Simulation summary

crystal	space group	case	method	remark	result
outward diffusion of P at the Nb(110) surface	-	1.6 P atoms/nm², from its most stable site 2.15 to 4.3 Å deep to that on the surface	rev-vdW-DF2	not checked against measurements	overall energy barrier without zero-point correction 1.48 eV; zero-point energy correction to the barrier -0.02 eV; attempt frequency at 300 °C 7.1e+12 s⁻¹
bilayer of H-MoSeTe (Se-Mo-Te from the bottom) on H-MoSeTe (Te-Mo-Se from the bottom) sliding from AbA BcB to AbA CaC stacking	-	sites labeled bottom to top, uppercase for anions and lowercase for cations	r2SCAN+rVV10	this method missed its lab check	shear soliton width (Frenkel-Kontorova model) 3.71 nm
wurtzite AlN co-doped with In (4.17% of cation sites) and Y (4.17% of cation sites)	-	0 GPa, one Al₄₄In₂Y₂N₄₈ quasirandom supercell, spatially uniform +P to −P switching through P6_3/mmc	r2SCAN+rVV10	not checked against measurements	ΔEsw (switching barrier) 240.3 meV per formula unit; ΔE between final and initial polarization states, E_final − E_initial, with dopants kept on their original sites 2.4 meV per formula unit; Ps = ΔP/2 along the c axis 129.8 μC cm⁻²
gas-phase silylation Ir(hfac)(CO)2 + SiH4 → Ir(SiH3)(CO)2 + Hhfac	-	Hhfac: hexafluoroacetylacetone (enol), hfac: hexafluoroacetylacetonate	ωB97X-D3(BJ)	-	d(Ir–Si) of the new bond in the first product 2.30 Å; Mayer bond order of the new Ir-Si bond in the first product 1.12; partial atomic charge (Hirshfeld) on Ir in product 1 -0.03 e; H–O internuclear separation for the new bond in the second-listed product 0.99 Å; H–O Mayer bond order in the second product (new bond) 0.88
zinc-blende GaP	F-43m	Mg on Ga's site next to O on P's site, charge -1, Cs symmetry, atom: the defect's O, with 2 Ga and 1 Mg as neighbours	r2SCAN meta-GGA	-	largest eigenvalue of the on-site force-constant matrix (all other atoms held fixed) 13.3 eV/Å²; intermediate principal value of the onsite force-constant tensor Φii (all other atoms clamped) 12.0 eV/Å²; on-site IFC (softest axis, other atoms fixed) 2.84 eV/Å²
reaction ZrBr₄* + H* → ZrBr₃* + HBr* on Al-terminated D023-ZrAl₃(110)	-	-	RPBE//rev-vdW-DF2	this method puts whole depositions too far uphill	energy of reaction with all species adsorbed separately 1.99 eV
Ti-N cleavage by aqueous OH⁻ etchant on surface-oxidized Ti nitride (surface cluster model TiF₃-NHTi(OH)₃)	-	hydrolytic pathway, 1 M etchant, 3 added explicit waters	ωB97M-V/SMD//B3LYP-D4	this method missed its lab check; the change with temperature is unreliable; rough, as its top isn't a saddle; the metal has fewer neighbors than in many solids, so may react far more easily than its film; the metal may hold too few waters; ωB97M-V's barriers on metals are below measured ones; forms with a further bridge, which can be much lower, were left out	ΔG‡ at 80 °C (maximum rise in G from the reactants or any prior minimum) 26.7 kJ mol⁻¹; base-10 logarithm of the per-bond Eyring rate in s⁻¹ at 80 °C and an etchant concentration of 1 mol L⁻¹ 8.9
hydroxylated α-Al₂O₃(0001) (15.3 bridging OH nm⁻²)	-	reaction O-H* + O-Sn(OH)3* → (O)2Sn(OH)2* + H2O (condensation; following O-H* + SnCl4 → O-SnCl3* + HCl and then O-SnCl3* + H2O → O-SnCl2(OH)* + HCl and then O-SnCl2(OH)* + H2O → O-SnCl(OH)2* + HCl and then O-SnCl(OH)2* + H2O → O-Sn(OH)3* + HCl; the grafted Sn is bonded to one O and two OH of the surface), 1.37 nm² surface cell	rev-vdW-DF2//r2SCAN+rVV10	not checked against measurements; a higher saddle may lie on the way	activation energy 0.54 eV; activation barrier for the reverse reaction, starting from the adsorbed products 0.17 eV; overall Ea (max. rise from any state to a later state, incl. desorption) 1.37 eV
monoclinic zirconium oxide	P2₁/c, no. 14	Pb_Zr, charge -1, spin 1/2, about C1 symmetry, nucleus: O with 2 Zr at 2.03 to 2.06 Å and 1 Pb at 2.30 Å, 2.3 Å from the atom with the most spin	r2SCAN on HSE06 geometries	this charge is never the stable one	integrated spin magnetization in the atom's Voronoi volume 0.062 electrons
amorphous InZnO_x (In/Zn = 1/3)	-	O atom (bonded to 4 Zn; 3.93 Å from the defect) at interstitial H (charge +1; as a hydroxyl; nearest metals Zn at 2.4 Å, Zn at 2.5 Å, Zn at 2.7 Å, In at 2.8 Å and Zn at 3.0 Å)	r2SCAN meta-GGA	not checked against measurements; a learned potential made the glass; without the cell's charged background, about 0.2 eV higher per unit of positive charge; with the core hole its sign may differ	O 1s BE shift (initial state only) vs. mean O BE of the defect-free film 0.02 eV; O 1s BE shift (initial state only, same atom, defective minus pristine) 0.02 eV
hydroxylated bixbyite In₂O₃(111) surface with 3.4 bridging OH groups per nm²	-	surface O atom (bonded to H and In, and to Ga of the adsorbate; 0.8 Å above the adsorbate-free surface's top heavy atom) beside the adsorbed product of the step O-GaMe2* + H2O → O-GaMe(OH)* + CH4 (earlier: GaMe3 binds at O-H and loses Me as CH4), surface coverage 0.56 nm⁻²	r2SCAN ΔSCF on r2SCAN+rVV10 geometries	its lab check passed, but had no case like this; the product may have lower forms	O 1s core ionization energy (relative to the vacuum level of the surface with no adsorbate, calibrated using one experimental peak) 536.05 eV; EB(O 1s) − EB(substrate O 1s) 2.18 eV; initial-state component of the O 1s binding energy shift with respect to the substrate line 0.77 eV; screening component of the substrate-referenced oxygen 1s binding-energy shift 1.41 eV
Ga DB (As_2O back-bonded) near Al₂O₃/GaAs(001) with Ga termination	-	0.8 Å into the GaAs from interface 1, the upper cation-terminated (001) face of GaAs against Al2O3, total charge 0, reaction: among the atoms of Ga-H + H′2, a step that breaks Al-H and H-H and forms Ga-H and H-H	RPBE	one path at one site in one model; the start was held apart, and is no minimum; not checked against measurements	reaction energy -0.96 eV
amorphous GaZnO_x (Ga/Zn = 1/5)	-	Ga atom (bonded to 4 O at 1.83 to 1.86 Å) (the higher in coupling of 2 such), quenched structure 4, no defects	HSE06 on r2SCAN geometries	such values missed their lab check; a learned potential made the glass	quadrupole interaction constant C_Q of the ⁷¹Ga nucleus -14.1 MHz
gas-phase dissociative ionization e⁻ + GeCl3(NMe2) → GeCl3 + NMe2⁺ (rearranged) + 2 e⁻	-	-	B2GP-PLYP-D3(BJ)//ωB97X-D3(BJ)	not checked against measurements	thermodynamic threshold energy at 0 K 8.88 eV
aqueous [Mg(C2H3O2)(OH)(H2O)4]	-	octahedral, singlet, ligand bound by 1 carboxyl O; ligand, in any protonation state: acetate	B3LYP-D4/C-PCM with no outer waters	-	highest ν_harm 3840 1/cm
amorphous-phase Ga₂O₃	-	hydroxyl's O at interstitial H (charge +1)	r2SCAN with half a core hole	such values missed their lab check; a learned potential made the glass; some sites include a lasting rearrangement of the glass	shift in the O K-edge absorption threshold from that of the same atom with no defect, average of 31 sites 1.86 eV; defect-induced shift of the O K-edge XAS onset for the same atom (lowest of 31 sites) 0.85 eV; shift in the O K-edge onset energy relative to the same atom in the defect-free structure, highest value among 31 sites 3.05 eV; 1σ(ΔE_onset) for O K-edge absorption over 31 sites 0.51 eV; site-matched ΔE0 of the O K edge onset relative to the pristine host, averaged over 26 sites bonded to 2 Ga 1.91 eV; site-matched ΔE0 of the O K edge onset relative to the pristine host, averaged over 5 sites bonded to 3 Ga 1.59 eV